diamond(100)-(2×1) surface whose dimer atoms each carry one H, etch step H(g) → H (on its neighbour C), with the surface's C-C parted (the first reaction of H• near the C-C back bond of (*C)2(*CH)CH), 1.01 nm² slab cell
functional: transition-state theory on ωB97M-V//r2SCAN+rVV10
remark: r2SCAN+rVV10 missed its lab check on barriers; another bond may react more easily; semilocal DFT tends to lower or remove radicals' barriers
log10 of the rate of crossing the barrier in s⁻¹ (from the gas at 1 Torr, per free site, 25 °C): -26.4
log10 of the rate of crossing the barrier in s⁻¹ (from the gas at 1 Torr, per free site, 250 °C): -13.1
log10 of the rate of crossing the barrier in s⁻¹ (from the gas at 1 Torr, per free site, 600 °C): -6.0

Si(100)-(2×1), with one OH and one H on each dimer, and every OH on the same side of the row, reaction O-H* + Ta(NMe2)5 → O-Ta(NMe2)4* + HNMe2 (first ligand exchange), 1.18 nm² cell
functional: rev-vdW-DF2//r2SCAN+rVV10
remark: r2SCAN+rVV10 missed its lab check on barriers
activation barrier (from the adsorbed state): 0.03 eV
transition-state energy (relative to the separated reactants): -0.82 eV
reverse barrier (from the adsorbed products): 1.37 eV
overall barrier (largest rise from any state to a later one, desorption included): 0.93 eV

thermal ALD of Ir on Ir(111) from Ir(hfac)(CO)2, then AlH3(N(CH3)3), doses: 10 Pa for 2 s then 100 Pa for 10 s, with 5 s purges, hfac: hexafluoroacetylacetonate
functional: a mean-field microkinetic model on r2SCAN+rVV10//rev-vdW-DF2 (worse than guessing on published processes)
remark: this model missed its lab check; the model has no sink for the precursor's carbon, so any that stays limits growth; the cycles deposit an excess of the co-reactant's metal, off the film's composition, with solid IrAl favoured; the co-reactant alone keeps depositing its own metal
net Ir growth per cycle (300 °C): 0.20 atoms/nm²
net Ir growth per cycle (400 °C): 2.8 atoms/nm²

wurtzite-type AlN with lithium substituted on 8.33% and titanium on 16.7% of the cation sites, zero external stress, single Al₃₆Ti₈Li₄N₄₈ SQS cell, concerted ferroelectric switching via layered hexagonal geometry
functional: PBEsol
remark: not checked against measurements
switching barrier: 63.8 meV per formula unit
energy of the reversed state relative to the start, with the dopants left in place: -2.3 meV per formula unit
spontaneous polarization (half the charge switched along c): 127.2 μC/cm²

clean Cu₂O(111), Si atom (in SiH3; bonded to 3 H, and to 3 Cu of the surface) of reacted Si2H6 (split into SiH3 (on Cu and O) and SiH3 (on Cu)), adsorption density 0.81 nm⁻²
functional: r2SCAN on r2SCAN+rVV10 geometries
remark: another termination may be more stable; the surface is metastable, as it has a lower form; includes a rearrangement of the slab; other products may be lower
Bader charge of Si (ground state): 1.84 e
Bader charge of Si (with the core hole, counting its charge): 0.90 e
adsorbate's gain of Bader electrons with the core hole (which overstates the charge transfer): 0.78

wurtzite GaN (P63mc), Li on Ga's site next to Sc on Ga's site, charge -2, Cs symmetry, local vibrational mode: the 8th highest of 9, in a phonon gap
functional: r2SCAN
share of the mode's kinetic energy (on the defect's Li): 0.29
share of the mode's kinetic energy (on an N 2.01 Å from the defect's Li, the higher in share of 2 such): 0.23
share of the mode's kinetic energy (on an N 2.01 Å from the defect's Li, the lower in share of 2 such): 0.12
share of the mode's kinetic energy (on a nearby Ga): 0.07
angle of the motion from the c axis (for the defect's Li): 85 degrees

vitreous Nb₂O₅, reaction Nb-O + CH3OH → Nb-OCH3 + H-O of one molecule with one Nb-O bond, single 3.39 Å bond picked for low TS energy, attacked Nb 5-fold coordinated by O, leaving O 2-fold coordinated by Nb with its other bonds at 113° and 134° to this one
functional: PBE0-D3(BJ) on r2SCAN+rVV10 geometries
remark: a learned potential made the glass; the attacked bond doesn't fully break
calculated gap of the cell at Γ (at the transition state): 4.75 eV
calculated gap of the cell at Γ (in the product): 4.66 eV

Ga_As near the HfO₂/GaAs(110) interface, 3.1 Å deep in GaAs, measured from interface 1 (upper (110) face of GaAs against HfO₂), 4 Ga neighbours
functional: HSE06
remark: one site in one model
net spin moment (charge state +1): 1 μB
length of the Ga atom's shortest bond, to Ga (charge state +1): 2.458 Å
intrinsic atomic orbital (IAO) charge of the Ga atom (charge state +1): 0.09 e
largest Hirshfeld spin of one atom, on Ga (charge state +1): 0.24 μB

hexagonal molybdenum phosphide (P6̄m2, hexagonal), Nbᵢ migration
functional: r2SCAN
remark: not checked against measurements
migration barrier (within the (001) plane): 1.45 eV
migration barrier (in all three dimensions): 1.77 eV
solution energy at the highest saddle (against bulk Nb): 8.08 eV
energy of the true interstitial above the lowest form, where it takes a host atom's site: 0.60 eV
migration barrier as a true interstitial, never resting on a host atom's site: 0.84 eV

m-hafnium dioxide, W–Sc defect pair (W_Hf–Sc_Hf), charge -1, spin 1, about C1 symmetry, nucleus: W with 7 O at 1.99 to 2.21 Å, part of the defect and with the most spin
functional: HSE06
remark: transition-metal guests' couplings missed their lab check; the orbital term is left out, and may be large; the isotropic part lacks core polarization; in a test radical the isotropic part was over 25% off the all-electron value
axial ¹⁸³W hyperfine coupling b (A∥ = a + 2b): 10.2 MHz

m-zirconium oxide, F–Ga defect pair (Fᵢ–Ga_Zr), charge -1, spin 1/2, about C1 symmetry, nucleus: Ga with 4 O at 1.90 to 1.97 Å, part of the defect, 3.56 Å from the atom with the most spin
functional: r2SCAN on HSE06 geometries
remark: this charge is never the stable one
quadrupole coupling eQVzz/h of ⁶⁹Ga: 23.2 MHz
net spin on the atom (in its Voronoi cell): 0.000 electrons

outward B diffusion at the N-terminated (101̄1) surface of ε-TaN, initial state: most stable subsurface site down to 2.15 Å, final state: most stable surface site, 1.2 B atoms nm⁻²
functional: RPBE on rescaled rev-vdW-DF2 geometries
remark: not checked against measurements; metastable, as a structure with a displaced host atom lies over 1 eV lower; a lower route may have been missed; the saddle leads to a state with a displaced host atom; not the effective barrier, as the route passes a lower minimum that would trap the atom
energy of the saddle point relative to the starting site (without zero-point energy): 0.65 eV

sinoite (disilicon dinitride oxide), P–F defect pair (P_Si–F_O), q = +1, S = 1/2, approximately C1 symmetry
functional: HSE06
net spin on all the F atoms: 0.00 electrons
net spin on all the N atoms: 0.38 electrons
net spin on all the O atoms: 0.06 electrons
net spin on all the P atoms: 0.53 electrons
net spin on all the Si atoms: 0.03 electrons

MoC (P-6m2), Ir migration by the vacancy mechanism, on Mo's site, paired with a vacancy of Mo
functional: optB86b-vdW on r2SCAN geometries
remark: the same calculation in r2SCAN missed its lab check
activation energy of diffusion at a fixed vacancy concentration: 3.03 eV

HCOO(ads) on O-precovered Ru(101̄5) with an O areal density of 8.9 × 10^14 cm⁻², slab cell with a surface area of 1.35 nm²
functional: rev-vdW-DF2
remark: the search may have missed a lower arrangement of the layer
shortest bond from adsorbate O to surface Ru: 2.09 Å
O-C bond length within the adsorbate: 1.27 Å
C-H bond length within the adsorbate: 1.10 Å

hydroxylated anatase TiO₂(001) with 4.7 terminal OH/nm², reaction O-H* + ZrCp(NMe2)3 → O-Zr(C5H5)(NMe2)2* + HNMe2 (first ligand exchange), in-plane supercell area 1.28 nm²
functional: r2SCAN+rVV10
zero-point correction to the reaction energy (from the separated reactants to the separated products): 0.03 eV

interstitial H close to the interface of a nitrided SiO₂ layer on 4H-SiC(112̄0), 2.1 Å into the amorphous SiO2 from interface 1, bonded to 1 N at charge +1, bonded to 1 Si at charge -1, Fermi level at the VBM of 4H-SiC, against H2 molecules
functional: HSE06
remark: one site in one model; its depth differs with its charge; not checked against measurements
formation energy (charge +1): -1.54 eV

amorphous In-Ga-Zn-O (In:Ga:Zn = 4:2:3), O atom (bonded to 2 In, 1 Ga and 1 Zn; 3.97 Å from the defect) at interstitial H (charge -1; as a hydroxyl; nearest metals Zn at 2.4 Å, In at 2.7 Å, In at 2.8 Å, In at 2.8 Å and Ga at 3.4 Å)
functional: HSE06 on r2SCAN geometries
remark: such values missed their lab check; a learned potential made the glass; it may ionize in a larger cell; metals trap two of the electrons, and in HSE06 such forms are almost never as stable as charge +1; includes a lasting rearrangement of the glass
quadrupole coupling C_Q of ¹⁷O: -3.45 MHz

zinc blende AlN co-doped with 4.17% Sr and 4.17% Ge on the cation sites, fully relaxed Al₄₄Sr₂Ge₂N₄₈ supercell, one special quasi-random structure
functional: LDA
remark: not checked against measurements
energy relative to the wurtzite phase: 61.0 meV per formula unit

the reaction CH3CH2CH* → CH3CH2C* + H* on Si-terminated Mo5Si3(110)
functional: rev-vdW-DF2
C-H distance in the transition state (breaking bond): 1.59 Å
magnitude of the transition state's imaginary frequency (rigid slab): 856 cm-1
net Bader charge on the adsorbate in the transition state: -1.51 e
zero-point correction to the forward barrier: -0.14 eV

α-Al₂O₃(0001), hydroxylated, 15.3 bridging OH groups/nm², reaction O-AlMeCl* + O3 → O-AlCl(OOOMe)* (oxidant's insertion; following O-H* + AlMe2Cl → O-AlMeCl* + CH4; the grafted Al is bonded to one O and two OH of the surface), in-plane supercell area 1.37 nm²
functional: ωB97M-V//r2SCAN+rVV10
remark: not checked against measurements; a barrierless path may exist; a higher saddle may lie on the way; its electronic state is in doubt; one determinant describes ozone poorly; the saddle covers only a later part of the step
activation barrier (from the start of the path): 0.23 eV

Hf₀.₅Zr₀.₅O₂ + 3.12 at.% Ba (cation basis), orthorhombic Pbca, antipolar, with 1.56% of O sites empty to balance the dopant charge, epitaxial constraint: polar phase (111), biaxial strain -3%, orientation of lowest energy for this phase, 1 SQS, Zr₁₆Hf₁₅BaO₆₃
functional: r2SCAN+rVV10
remark: not checked against measurements
energy relative to the polar Pca21 film: -37.3 meV per formula unit

B at a subsurface interstitial site of the Ni-terminated δ-phase Ni₂Si(100) surface, axes b < a < c, 1.9 B atoms/nm², most stable site up to 2.15 Å deep
functional: rev-vdW-DF2
remark: this method missed its lab check on pure metals
energy relative to B on the surface: -0.55 eV

SiBr* + H* → HBr* + Si* on W(110)
functional: harmonic transition-state theory on r2SCAN+rVV10//rev-vdW-DF2
remark: the same calculation in rev-vdW-DF2 missed its lab check on barriers; only an estimate, as no saddle converged
log10 of the forward rate constant in s⁻¹ (200 °C, per site at unit coverages): -12.1
log10 of the forward rate constant in s⁻¹ (300 °C, per site at unit coverages): -7.6
log10 of the forward rate constant in s⁻¹ (400 °C, per site at unit coverages): -4.4
log10 of the backward rate constant in s⁻¹ (300 °C, per site at unit coverages): 7.5

O-vacancy defect near the interface between GeO₂ and Ge(001), 2.1 Å into the amorphous GeO2 from interface 1, total charge 0, reaction: Ge-Ge + HF → Ge-F + H-Ge
functional: r2SCAN + harmonic transition-state theory
remark: one path at one site in one model; only H's modes are counted; no tunnelling; not checked against measurements
kinetic isotope effect on the reverse rate, hydrogen over deuterium (at 125 °C): 2.6
kinetic isotope effect on the reverse rate, hydrogen over deuterium (at 400 °C): 1.9

the product complex of the gas-phase silylation Cu(iPr-amd) + SiHCl3 → Cu(SiCl3) + HiPr-amd, singlet; HiPr-amd: N,N'-diisopropylacetamidine, iPr-amd: N,N'-diisopropylacetamidinate
functional: ωB97X-D3(BJ)
H-N distance (bond that the reaction forms): 1.01 Å
H-N Mayer bond order (bond that the reaction forms): 0.98

H-terminated Ge(110) (one H per top Ge atom) with 8.8 H per nm² replaced by Cl, removal of one surface atom as GeCl4(g), 1.36 nm² slab cell
functional: r2SCAN+rVV10
remark: not checked against measurements; an upper bound
removal energy (at the easiest site found, with any ligands taken from the surface): 2.30 eV

zinc blende AlN with C on 4.17% of the anion sites and O on 4.17% of the anion sites, σ = 0, Al₄₈C₂N₄₄O₂ supercell
functional: HSE06 on r2SCAN+rVV10 geometries
remark: this method missed its lab check
calculated band gap (counting any defect levels): 3.58 eV

rutile germanium oxide (P4₂/mnm, tetragonal), Si-on-O substitution
functional: HSE06
distance from the Si atom to its nearest neighbour, O (charge +6): 1.68 Å
displacement of the Si atom from the lattice site (charge +6): 1.56 Å

aqueous Ge-Si scission with OH⁻ as the etching species (Ge(SiH₃)(OH)₂-SiH₃ cluster for SiGe), no further explicit waters, etchant at 1 mol/L, associative path
functional: LC-ωPBE-D3(BJ)/SMD//B3LYP-D4
remark: this method missed its lab check; the change with temperature is unreliable; with so few waters the barrier may be far off; ωB97M-V's barriers for Ge and SiGe are far above those from measured etch rates
log10 of the Eyring rate per bond in s⁻¹ (80 °C, 1 mol/L of etchant): 4.1

clean MgO(100) surface, ordered monolayer of the thiol C10H5F17S (R-SH → RS* + H*, R = 1H,1H,2H,2H-perfluorodecyl, H* on a surface anion)
functional: optB88-vdW on rev-vdW-DF2 geometries
remark: not checked against measurements; a small difference, which magnifies errors; at one density or more, protons moved, so the layer isn't quite the equation's product
reaction energy per added molecule (on going from 2.84 to 3.25 per nm², negative if favourable): -1.1 eV
reaction energy per added molecule (on going from 3.25 to 3.79 per nm², negative if favourable): -2.8 eV

gaseous GeEt3Cl, name: chlorotriethylgermane
functional: binary-encounter-Bethe (BEB) theory on G0W0 levels//ωB97X-D3(BJ)
remark: not checked against measurements
total electron-impact ionization cross section at 100 eV: 24.4 Å²
total electron-impact ionization cross section at 200 eV: 18.8 Å²
total electron-impact ionization cross section at 500 eV: 10.8 Å²
total electron-impact ionization cross section at 1000 eV: 6.47 Å²